{"compound": "AuNiBi2", "space_group": "P-3m1, no. 164", "system": "(10-10)-oriented surface, 3.8 Å slab", "method": "HSEsol+SOC", "remark": "doubtful", "workfunction [eV]": 4.4}
{"compound": "Co3Ni2Si5", "space_group": "P4/mmm, no. 123", "system": "(110)-oriented surface, 3.9 Å slab", "method": "DFT (r2SCAN)", "workfunction [eV]": 5.1}
{"compound": "Zr2AgAl2", "space_group": "P4/mbm, no. 127", "system": "(100)-oriented surface, 16.6 Å slab", "method": "rev-vdW-DF2", "workfunction [eV]": 3.9}
{"compound": "GdPt2In", "system": "(10-10) film, about 8 Å thick, with La for the outermost Gd", "method": "DFT (PBEsol)", "workfunction [eV]": 3.6}
{"compound": "Y2ZnIn", "system": "(110) film, about 8 Å thick, with Cd for the outermost In", "method": "DFT-LDA", "workfunction [eV]": 3.9}
{"compound": "MnPt2Ni9", "system": "(0001)-oriented slab, ~12 Å slab cut parallel to {111} of the cubic parent structure, with Pd occupying the outermost Ni sites", "method": "DFT (PBEsol)", "workfunction [eV]": 5.3}
{"compound": "MoGaO4", "space_group": "I41md, no. 109", "system": "(110)-oriented surface, 6.9 Å slab", "method": "optB88-vdW", "remark": "doubtful", "workfunction [eV]": 5.3}
{"compound": "ScCl", "space_group": "R-3m", "system": "sheet, 2 layers", "method": "rVV10", "workfunction [eV]": 4.7}
{"compound": "Ca4IrCu", "space_group": "C2/c, no. 15", "system": "(001)-oriented surface, 5.3 Å slab", "method": "DFT (r2SCAN)", "workfunction [eV]": 2.5}
{"compound": "SrAg4", "space_group": "I4/mmm, no. 139", "system": "(100)-oriented surface, 4.3 Å slab", "method": "v2-sregTM", "remark": "doubtful", "workfunction [eV]": 4.0}
{"compound": "RhPdZnAl", "space_group": "P4mm, no. 99", "system": "(110)-oriented surface, 10.7 Å slab", "method": "DFT (PBEsol)", "workfunction [eV]": 4.9}
{"compound": "BaSbAs", "space_group": "P3m1, no. 156", "system": "(11-20)-oriented surface, 12.0 Å slab", "method": "rev-vdW-DF2", "workfunction [eV]": 3.3}
{"compound": "Pt5Zn4Ga", "space_group": "P4/mmm, no. 123", "system": "(110)-oriented surface, 8.0 Å slab", "method": "hybrid DFT (HSE06)", "workfunction [eV]": 4.7}
{"compound": "ScHf2Zn9", "system": "(100) film, about 8 Å thick (on the ordered crystal's own axes), with Hg for the outermost Zn", "method": "DFT (r2SCAN)", "workfunction [eV]": 4.3}
{"compound": "HfPo", "space_group": "Fm-3m, no. 225", "system": "(001)-oriented surface, 8.9 Å slab", "method": "DFT (PBEsol)", "workfunction [eV]": 3.6}
{"compound": "bcc Fe", "space_group": "Im-3m, no. 229", "system": "(110)-oriented surface, 9.9 Å slab", "method": "DFT-LDA", "workfunction [eV]": 5.3, "lab value": "work function = 5.05 eV (bcc, single crystal, (110) face)"}